Calculated properties

Calculations on the N interstitial at the (113) twin boundary of C54-type TiSi$_2$ (most stable site, one solute atom per 0.72 nm², with a the shortest axis and c the longest) with r2SCAN meta-GGA yield a minimum N-Si distance from the solute of 1.82 Å, a minimum N-Ti distance from the solute of 1.99 Å, a Bader charge of the N solute of -2.06 e and a Voronoi cell volume of the N solute of 9.6 Å3.